Computed values

We ran LAK with a full core hole on r²SCAN geometries on an O atom (neighbours Ga at 1.84 Å (which has 4 O), Ga at 1.85 Å (4 O), In at 2.16 Å (5 O); 2.94 Å from the defect) at an O vacancy (charge 0; the missing O was bonded to 2 Ga and 1 Zn; nearest metals Zn at 1.4 Å, Ga at 1.7 Å, Ga at 2.8 Å, Ga at 3.6 Å and In at 3.7 Å) in amorphous InGaZnO4 of low density (5.24 g/cm³) (1 eV broadening, energy scale calibrated to ZnO's measured peak) (remark: such values missed their lab check; a learned potential made the glass) and found that its O K-edge absorption onset at a cross section of 0.25 Mb is 532.21 eV, its E_centroid (O K-edge XAS, 528–548 eV) is 538.57 eV, its O K-edge XAS peak position (1st of 2 peaks) is 533.7 eV and its energy of the 2nd of 2 peaks in the O K-edge XANES is 535.4 eV.